{"compound": "MoCrPt₁₄", "space_group": "P4/mmm, #123", "system": "neutral chromium-on-platinum antisite defect (CrPt) (site 3 of 5), supercell of 32 atoms", "method": "r²SCAN+rVV10", "density of states within about 0.4 eV of the Fermi level [states/eV per atom]": 1.014, "spin polarisation near the Fermi level [%]": 20.55, "net spin moment of the cell [μB]": 6.966, "largest spin moment on one atom [μB]": 3.102}
{"compound": "Sn₂S₃", "system": "antimony atom occupying a sulfur lattice site (SbS) (2-fold site) in a sheet, on 1 of 18 sublattice sites", "method": "MS0", "remark": "doubtful", "work function [eV]": 4.91}
{"compound": "TiRuPtAl", "space_group": "P4mm, #99", "system": "(1 1 0) slab, 4.4 Å thin film", "method": "r2SCAN meta-GGA", "density of states within about 0.2 eV of the Fermi level [states/eV per atom]": 0.624}
{"compound": "orthorhombic LaYO₃", "space_group": "Pnma, #62", "system": "(0 0 1) slab, 8.8 Å thin film", "method": "r²SCAN+D3(BJ)-ATM", "surface energy [J/m2]": 1.37}
{"compound": "Pt₄Au₅", "space_group": "I4/mmm, #139", "method": "EAM (force field)", "shear modulus (Hill average) [GPa]": 35.46, "Young's modulus (Hill average) [GPa]": 98.67, "elastic constant C11 [GPa]": 229.0, "elastic constant C12 [GPa]": 104.5, "elastic constant C13 [GPa]": 132.3, "elastic constant C33 [GPa]": 172.5}
{"compound": "RuRhCo", "space_group": "I4mm, #107", "system": "neutral rhodium vacancy defect (VRh), supercell of 27 atoms", "method": "r2SCAN meta-GGA", "density of states within about 0.4 eV of the Fermi level [states/eV per atom]": 1.173, "spin polarisation near the Fermi level [%]": -7.19, "largest spin moment on one atom [μB]": 2.053}
{"compound": "Ta₃TiVC₅", "space_group": "I4mm, #107", "method": "r2SCAN meta-GGA", "formation energy [eV/atom]": -0.78}
{"compound": "D022 NbAl₃", "space_group": "I4/mmm, #139", "system": "bismuth atom occupying a niobium lattice site (BiNb), on 1 of 9 sublattice sites", "method": "HSE06 hybrid DFT", "density of states within about 0.4 eV of the Fermi level [states/eV per atom]": 0.234}
{"compound": "ZnGa8Al2", "space_group": "Cmmm", "system": "Pb substituting for Al, 1 in 6", "method": "BEEF-vdW", "remark": "doubtful: the cells may differ in a second way, such as a distortion that only some of them made, so their differences needn't come from the stated change", "density of states within about 0.4 eV of the Fermi level [states/eV per atom]": 0.364}
{"compound": "Nb₄Pd₄SiGe₃", "space_group": "Pm, #6", "method": "r2SCAN meta-GGA", "formation energy [eV/atom]": -0.58}
{"compound": "Ba₃CaTe₄", "space_group": "Cmmm, #65", "system": "neutral calcium-on-barium antisite defect (CaBa) (site 2 of 2), supercell of 32 atoms", "method": "BEEF-vdW", "calculated widest gap near the Fermi level [eV]": 1.699, "calculated gap between filled and empty levels [eV]": 1.699}
{"compound": "AuCu₅Sn₄Bi₂", "space_group": "P3m1, #156", "system": "neutral bismuth vacancy defect (VBi) (next to 6 Cu), 36 atoms per supercell, pure elements as reference", "method": "BEEF-vdW", "remark": "doubtful: it includes the strain energy of another functional's geometry", "formation energy [eV]": 0.84}
{"compound": "Sc₄TiSb₅", "system": "thin film exposing the (001) face, slab thickness ca. 14 Å, Miller indices {100} in the underlying cubic lattice, La substitution at the outermost Sc positions", "method": "HSE06 hybrid DFT", "calculated band gap [eV]": 0.00}
{"compound": "ZrNiSi", "space_group": "Pnma, #62", "system": "neutral zirconium-on-nickel antisite defect (ZrNi), supercell of 24 atoms", "method": "AM05", "density of states within about 0.4 eV of the Fermi level [states/eV per atom]": 0.578}
{"compound": "Sc5Ir6Sn", "space_group": "C2/m", "system": "neutral Ir-on-Sc antisite (site 2 of 3), 24-atom cell, from the pure elements", "method": "HSE06 hybrid DFT", "remark": "doubtful: it includes the strain energy of another functional's geometry", "formation energy [eV]": 3.71}
{"compound": "Zn8S3Se4Te", "space_group": "P3m1", "system": "In substituting for Zn (site 2 of 8), 1 in 24", "method": "HSE06 hybrid DFT", "calculated widest gap near the Fermi level [eV]": 0.706, "calculated gap between filled and empty levels [eV]": 0.000}
{"compound": "chalcopyrite ZnSnAs2", "space_group": "I-42d", "system": "Re substituting for Sn, 1 in 8", "method": "DFT (PBEsol)", "net spin moment of the cell [μB]": 1, "largest spin moment on one atom [μB]": 0.423}
{"compound": "Ru₂Si", "space_group": "C2/m, #12", "system": "(1 0 0) slab, 4.9 Å thin film", "method": "HSE06 hybrid DFT", "calculated band gap [eV]": 0.00}
{"compound": "Ti₅Se₈", "space_group": "C2/m, #12", "system": "sulfur atom occupying a selenium lattice site (SSe) (site 3 of 3), on 1 of 16 sublattice sites", "method": "DFT (PBEsol)", "density of states within about 0.4 eV of the Fermi level [states/eV per atom]": 0.617}
{"compound": "Sr₄YSe₅", "space_group": "I4/m, #87", "system": "tellurium atom occupying a selenium lattice site (TeSe) (next to 4 Sr and 2 Y), on 1 of 15 sublattice sites", "method": "MS-PBEl", "remark": "doubtful: it includes the strain energy of another functional's geometry", "substitution energy [eV]": 0.80}
{"compound": "MgZn6S7", "space_group": "R3m", "system": "neutral Zn vacancy (site 3 of 6), 42-atom cell", "method": "r2SCAN meta-GGA", "mean outward shift of the defect site's first shell of neighbours [Å]": -0.012, "largest shift of a host atom [Å]": 0.072}
{"compound": "weissbergite (TlSbS₂)", "system": "arsenic atom occupying a sulfur lattice site (AsS) (site 4 of 4), on 1 of 16 sublattice sites", "method": "N12", "remark": "doubtful: it includes the strain energy of another functional's geometry", "substitution energy [eV]": 1.82}
{"compound": "Rb₃MnH₅", "space_group": "I4/mcm, #140", "system": "neutral hydrogen vacancy defect (VH) (1-fold site), supercell of 36 atoms", "method": "DD-RSH-CAM", "remark": "not the ground state; doubtful: the run may have ended in a false, metastable or unconverged electronic or spin state", "calculated widest gap near the Fermi level [eV]": 2.258, "calculated gap between filled and empty levels [eV]": 2.258, "net spin moment of the cell [μB]": 19}
{"compound": "hexagonal ZrO", "system": "rhenium atom occupying a zirconium lattice site (ReZr) (3-fold site), on 1 of 18 sublattice sites", "method": "DFT (PBEsol)", "substitution energy [eV]": 5.67}